compound, space group, case, method, remark, result
trigonal TiPtSe3Te, "P3m1, no. 156", -, HSE06+D3(BJ), -, density of states within about 0.2 eV of the Fermi energy 0.246 states/eV per atom; modulus of rigidity (Hill average) 34.33 GPa; polycrystalline Young's modulus (Hill) 85.35 GPa; elastic constant C11 137.9 GPa; elastic constant C12 42.62 GPa; elastic constant C13 29.98 GPa
cubic Ni7Cu, "Fm-3m, no. 225", on the lattice of Pd7Cu, PBEsol+SOC, doubtful, density of states within about 0.2 eV of the Fermi energy 2.104 states/eV per atom
monoclinic CoNi3Mn2, "P2/m, no. 10", on the lattice of CoNi3Al2, HISS, doubtful: it relaxed to a cell whose proportions differ from the given one's by over 8%, density of states within about 0.2 eV of the Fermi energy 0.116 states/eV per atom; DOS spin polarization near EF 79.36 %; largest local magnetic moment (spin contribution) 4.068 μB
tetragonal HfNbMn2, "P4/mmm, no. 123", -, r2SCAN+rVV10, -, density of states within about 0.2 eV of the Fermi energy 0.593 states/eV per atom; average vF 4.589 10⁵ m/s; DOS spin polarization near EF -51.90 %; largest local magnetic moment (spin contribution) 0.578 μB
LaAu2Zn3, P6/mmm, -, r²SCAN, -, "density of states within about 0.2 eV of the Fermi energy 0.524 states/eV per atom; intraband plasma frequency ωp (isotropic average) 5.426 eV; intraband plasma energy for polarisation parallel to the basal plane 5.074 eV; bare c-axis plasma frequency ωp,c 6.069 eV; direction-averaged resistivity scaling figure of merit (ρ0λ) 11.96 10⁻¹⁶ Ω m²; ρ0λ within the basal plane 12.75 10⁻¹⁶ Ω m²"
trigonal SrNi2Sb2, "P-3m1, no. 164", -, PBEsol+SOC, -, density of states within about 0.2 eV of the Fermi energy 0.623 states/eV per atom
hexagonal Zr3Sn, "P6_3/mmc, no. 194", -, PBEsol, -, density of states within about 0.2 eV of the Fermi energy 0.841 states/eV per atom
orthorhombic MgAgAl, "Cmcm, no. 63", -, LDA, -, density of states within about 0.2 eV of the Fermi energy 0.294 states/eV per atom